{"formula": "monoclinic ordered GeS0.5Te0.5", "sg": "P2_1/m, #11", "case": "(010) facet, 8.0 Å film", "xc": "r2SCAN", "electron affinity [eV]": 4.17}
{"formula": "tetragonal ordered PbS0.2Se0.8", "sg": "I4/m, #87", "case": "(110) facet, 13.6 Å film", "xc": "r2SCAN", "electron affinity [eV]": 3.54}
{"formula": "orthorhombic Cs2PdH2", "sg": "Pnnm, #58", "case": "(001) facet, 16.3 Å film", "xc": "HSE06", "electron affinity [eV]": 0.95}
{"formula": "monoclinic Ba2CaMoO6", "sg": "C2/m, #12", "case": "(010) facet, 8.8 Å film", "xc": "r2SCAN", "electron affinity [eV]": 3.11}
{"formula": "Sb2STe2", "case": "neutral S vacancy (V_S) (6-fold site) in a sheet, 40-atom cell", "xc": "rSCAN", "remark": "doubtful: the cells may differ in a second way, such as a distortion that only some of them made, so their differences needn't come from the stated change", "electron affinity [eV]": 4.49}
{"formula": "tetragonal LaOAt", "sg": "P4/nmm, #129", "case": "2D form, 2 layers", "xc": "mTASK", "electron affinity [eV]": 1.70}
{"formula": "trigonal CsSnSbBr6", "sg": "P312, #149", "case": "(11-20) facet, 3.7 Å film", "xc": "N12-SX", "electron affinity [eV]": 3.28}
{"formula": "rhombohedral PtSSe", "sg": "R-3m, #166", "case": "2D form, 2 layers", "xc": "optB88-vdW", "electron affinity [eV]": 5.00}
{"formula": "monoclinic Sr6S5Se", "sg": "C2/m, #12", "case": "(010) facet, 19.1 Å film", "xc": "HSE06", "electron affinity [eV]": 1.60}
{"formula": "ordered AlP0.6As0.4", "case": "(010) slab, about 8 Å thick ({110} on the underlying cubic axes), with Sb for the outermost As", "xc": "HSE06", "electron affinity [eV]": 4.16}
{"formula": "monoclinic ordered In0.6Ga0.4P0.8Sb0.2", "sg": "Cm, #8", "case": "(010) facet, 8.2 Å film", "xc": "r²SCAN+D3(BJ)-ATM", "electron affinity [eV]": 3.88}
{"formula": "orthorhombic RbNbS3", "sg": "Cmc2_1, #36", "case": "(010) facet, 6.1 Å film", "xc": "optB88-vdW", "electron affinity [eV]": 4.33}
{"formula": "tetragonal FrRb2TaTe4", "sg": "I-42m, #121", "case": "(100) facet, 8.7 Å film", "xc": "PBEsol", "electron affinity [eV]": 3.45}
{"formula": "orthorhombic K2TiF5", "sg": "Immm, #71", "case": "(100) facet, 6.0 Å film", "xc": "r2SCAN", "electron affinity [eV]": 1.93}
{"formula": "K2PtH4", "sg": "P42/mnm", "case": "(100) surface, 5.6 Å film", "xc": "PBEsol", "electron affinity [eV]": 1.58}
{"formula": "Ca2BN2F", "sg": "Pnma", "case": "(001) surface, 9.9 Å film", "xc": "r2SCAN", "electron affinity [eV]": 1.56}